Relaxed structures from a DFT study of the aqueous oxidation of the Si-Ge bond of Si(OH)3-Ge(GeH3)3 (a cluster model of SiGe) by peracetic acid; 3 further explicit waters, multistep oxidation

They can include metastable forms and fragments. Learned potentials proposed many of the starting structures.

The reactants' complex (2 C, 4 Ge, 22 H, 9 O and 1 Si atoms, singlet), relaxed in B3LYP-D4 in a continuum of water:
38
pbc="F F F"
O 0.396 -0.952 1.75
Si -0.09 0.638 1.713
O 0.933 1.576 2.593
O -1.527 0.734 2.478
Ge -0.17 1.418 -0.542
Ge 0.332 3.807 -0.528
Ge 1.525 0.368 -1.948
Ge -2.397 1.148 -1.506
O -1.216 -2.874 1.047
O -1.589 -2.448 -0.266
C -0.783 -2.943 -1.244
C -1.268 -2.469 -2.581
O 0.182 -3.637 -1.021
O 3.35 1.558 1.283
O 2.984 -1.207 1.149
O -3.27 -1.307 2.27
H 1.354 -1.131 1.517
H 1.833 1.694 2.204
H -2.193 -0.001 2.394
H 1.781 4.057 -0.05
H -0.617 4.575 0.42
H 0.19 4.426 -1.937
H 1.191 0.596 -3.439
H 1.638 -1.149 -1.709
H 2.91 0.998 -1.678
H -3.262 2.385 -1.173
H -2.318 1.028 -3.043
H -3.128 -0.095 -0.963
H -0.553 -2.159 1.327
H -0.911 -1.439 -2.735
H -0.853 -3.114 -3.364
H -2.365 -2.456 -2.622
H 4.145 1.955 1.673
H 3.269 1.959 0.401
H 3.265 -0.264 1.19
H 3.479 -1.65 1.855
H -3.568 -1.607 3.143
H -2.679 -2.017 1.944

The products' complex (2 C, 4 Ge, 22 H, 9 O and 1 Si atoms, singlet), relaxed in B3LYP-D4 in a continuum of water:
38
pbc="F F F"
O -1.206 0.364 -3.089
Si -1.598 0.041 -1.542
O -2.369 -1.399 -1.564
O -2.54 1.242 -0.946
Ge 1.085 -1.314 -0.463
Ge 0.304 -2.826 1.289
Ge 1.307 -2.373 -2.66
Ge 3.094 -0.051 0.122
O -0.255 -0.017 -0.599
O 0.496 2.165 0.619
C 0.426 2.113 1.935
C 1.156 3.224 2.626
O -0.173 1.217 2.53
O -3.407 -1.933 0.88
O -2.742 0.608 1.717
O 1.207 1.597 -3.267
H -0.348 0.843 -3.22
H -2.779 -1.681 -0.703
H -2.73 1.163 0.02
H -0.839 -3.721 0.771
H 1.469 -3.725 1.749
H -0.209 -2.01 2.492
H 2.35 -3.503 -2.533
H -0.029 -2.978 -3.129
H 1.8 -1.36 -3.71
H 3.023 0.506 1.555
H 4.307 -0.997 0.011
H 3.281 1.116 -0.869
H 0.115 1.333 0.189
H 2.239 3.051 2.511
H 0.902 3.25 3.692
H 0.924 4.187 2.148
H -3.177 -1.079 1.317
H -2.866 -2.601 1.33
H -1.819 0.756 2.031
H -3.313 1.062 2.355
H 1.763 1.197 -2.578
H 1.15 2.533 -3.019

An intermediate (2 C, 4 Ge, 22 H, 9 O and 1 Si atoms, singlet), relaxed in B3LYP-D4 in a continuum of water:
38
pbc="F F F"
O -1.85 2.148 0.553
Si -0.413 1.644 -0.155
O -0.199 3.092 -1.074
O 1.016 1.973 0.717
Ge -0.395 0.214 -2.128
Ge -1.224 -2.078 -1.981
Ge -1.694 1.237 -3.933
Ge 1.902 0.086 -2.955
O -0.487 -0.006 0.657
O -0.429 0.077 2.138
C -1.025 -0.939 2.766
C -1.831 -1.916 1.979
O -0.846 -0.984 3.98
O 2.569 0.401 1.98
O 1.753 -1.614 0.625
O 1.762 0.036 4.41
H -2.28 1.486 1.113
H -0.953 3.346 -1.624
H 1.407 2.834 0.505
H -2.651 -2.12 -1.388
H -0.332 -2.983 -1.103
H -1.298 -2.732 -3.383
H -1.213 2.671 -4.254
H -3.194 1.327 -3.568
H -1.588 0.409 -5.235
H 2.587 1.472 -2.938
H 1.973 -0.449 -4.404
H 2.77 -0.859 -2.087
H 0.892 -1.16 0.463
H -2.334 -2.606 2.666
H -2.559 -1.389 1.347
H -1.166 -2.475 1.304
H 2.248 0.282 2.945
H 1.948 1.083 1.517
H 2.182 -1.647 -0.245
H 2.363 -0.471 1.479
H 1.772 0.851 4.936
H 0.818 -0.243 4.375

An intermediate (2 C, 4 Ge, 22 H, 9 O and 1 Si atoms, singlet), relaxed in B3LYP-D4 in a continuum of water:
38
pbc="F F F"
O 1.877 -1.096 -0.537
Si 0.556 -0.491 0.649
O -0.16 -1.996 0.504
O 1.799 -0.289 1.743
Ge -0.165 1.309 -0.785
Ge -2.58 1.63 -0.652
Ge 0.907 3.353 0.01
Ge 0.357 1.087 -3.16
O -0.727 0.196 1.739
O -0.741 -0.262 3.134
C -1.572 -1.291 3.359
C -1.714 -1.562 4.826
O -2.134 -1.906 2.469
O -1.422 -2.318 -1.987
O 1.211 -2.415 -2.685
O 3.711 0.715 -1.093
H 1.614 -1.576 -1.392
H -0.958 -2.075 1.068
H 1.544 0.144 2.57
H -3.311 0.274 -0.785
H -3.006 2.265 0.69
H -3.096 2.545 -1.787
H 2.45 3.253 -0.082
H 0.481 4.589 -0.814
H 0.556 3.624 1.49
H 1.821 0.676 -3.427
H -0.559 0.05 -3.848
H 0.119 2.445 -3.861
H 2.593 -0.425 -0.759
H -1.683 -2.648 4.992
H -0.938 -1.057 5.415
H -2.703 -1.192 5.14
H -1.782 -1.444 -2.207
H -1.071 -2.216 -1.074
H 1.422 -1.917 -3.491
H 0.223 -2.402 -2.618
H 3.41 1.552 -0.701
H 3.67 0.872 -2.05

A reactant or product on its own (4 Ge, 12 H, 4 O and 1 Si atoms, singlet), relaxed in B3LYP-D4 in a continuum of water:
21
pbc="F F F"
O -1.674 -2.19 1.375
Si -1.919 -1.343 -0.009
O -1.402 -2.297 -1.241
O -3.538 -1.162 -0.183
O -1.186 0.096 0
Ge 0.578 0.673 0.004
Ge 1.697 -0.536 -1.808
Ge 0.372 3.071 -0.401
Ge 1.445 0.1 2.219
H -0.773 -2.242 1.731
H -1.322 -1.907 -2.124
H -4.005 -0.565 0.42
H 0.811 -0.525 -3.071
H 1.977 -1.998 -1.408
H 3.037 0.156 -2.131
H -0.491 3.722 0.698
H -0.285 3.328 -1.772
H 1.773 3.714 -0.386
H 0.694 0.876 3.319
H 2.947 0.439 2.299
H 1.263 -1.413 2.469
